First-principles data

| compound | functional | remark | result |
|---|---|---|---|
| largely disordered HfNi gate electrode on a-ZrO2, with 7 O/nm² at the interface | DFT (r2SCAN) | a learned potential made the glass; this method failed its lab check | effective work function 3.672 eV |
| Co3W gate electrode on a-ZrO2 | DFT (r2SCAN) | a learned potential made the glass; this method failed a lab check: effective work function on HfO₂ | effective work function 4.363 eV |
| crystalline Zr3TaC4 gate electrode on a-Al2O3, with 4.5 O/nm² at the interface | DFT (r2SCAN) | a learned potential made the glass; this method failed its lab check | effective work function 3.579 eV |
| crystalline MoW gate electrode on a-HfSiO4, with 7 O/nm² at the interface | DFT (r2SCAN) | a learned potential made the glass; this method failed its lab check | effective work function 4.896 eV |
| crystalline HfN on amorphous Al2O3 with 4.5 O/nm² between them | DFT (r2SCAN) | a learned potential made the glass; this method failed its lab check | effective work function 3.929 eV |
| largely disordered NiPb gate electrode on a-Al2O3, with 2 O/nm² at the interface | DFT (r2SCAN) | a learned potential made the glass; this method failed its lab check | effective work function 4.369 eV |
| crystalline TaZrN2 gate electrode on a-Al2O3, with 4.5 O/nm² at the interface | DFT (r2SCAN) | a learned potential made the glass; this method failed its lab check | effective work function 4.609 eV |
| crystalline V3Al gate electrode on a-ZrO2, with 7 O/nm² at the interface | DFT (r2SCAN) | a learned potential made the glass; this method failed its lab check | effective work function 3.878 eV |
| W3Sr gate electrode on a-HfO2 | DFT (r2SCAN) | a learned potential made the glass; this method failed a lab check: effective work function on HfO₂ | effective work function 3.125 eV |
| Mo3Al gate electrode on a-ZrO2 | DFT (r2SCAN) | a learned potential made the glass; this method failed a lab check: effective work function on HfO₂ | effective work function 3.938 eV |
| AuIr gate electrode on a-HfO2 | DFT (r2SCAN) | a learned potential made the glass; this method failed a lab check: effective work function on HfO₂ | effective work function 4.706 eV |
| GaPt gate electrode on a-Al2O3 | DFT (r2SCAN) | a learned potential made the glass; this method failed a lab check: effective work function on HfO₂ | effective work function 4.330 eV |
| crystalline HfAlN2 gate electrode on a-Al2O3, with 2 O/nm² at the interface | DFT (r2SCAN) | a learned potential made the glass; this method failed its lab check | effective work function 2.906 eV |
| largely disordered IrTi gate electrode on a-HfO2, with 7 O/nm² at the interface | DFT (r2SCAN) | a learned potential made the glass; this method failed its lab check | effective work function 4.570 eV |
| crystalline MoZrN2 gate electrode on a-HfO2, with 4.5 O/nm² at the interface | DFT (r2SCAN) | a learned potential made the glass; this method failed its lab check | effective work function 4.729 eV |
| W3La gate electrode on a-HfO2 | DFT (r2SCAN) | a learned potential made the glass; this method failed a lab check: effective work function on HfO₂ | effective work function 3.334 eV |
| crystalline Pd on amorphous Al2O3 | DFT (r2SCAN) | a learned potential made the glass; this method failed its lab check | effective work function 5.325 eV |
| crystalline Os3Mo gate electrode on a-Al2O3, with 4.5 O/nm² at the interface | DFT (r2SCAN) | a learned potential made the glass; this method failed its lab check | effective work function 4.925 eV |
| crystalline HfRe gate electrode on a-ZrO2, with 7 O/nm² at the interface | DFT (r2SCAN) | a learned potential made the glass; this method failed its lab check | effective work function 3.635 eV |
| largely disordered Cr3Ba on amorphous HfO2 with 7 O/nm² between them | DFT (r2SCAN) | a learned potential made the glass; this method failed its lab check | effective work function 3.530 eV |
| CuTi on amorphous SiO2 | DFT (r2SCAN) | a learned potential made the glass | effective work function 3.865 eV; Φm of the separated electrode 3.718 eV |
| WSi3 on amorphous HfO2 | DFT (r2SCAN) | a learned potential made the glass; this method failed a lab check: effective work function on HfO₂ | effective work function 3.886 eV |
| crystalline CuTa on amorphous HfO2 with 2 O/nm² between them | DFT (r2SCAN) | a learned potential made the glass; this method failed its lab check | effective work function 4.112 eV |
| crystalline Nb3VC4 gate electrode on a-HfO2, with 2 O/nm² at the interface | DFT (r2SCAN) | a learned potential made the glass; this method failed its lab check | effective work function 5.085 eV |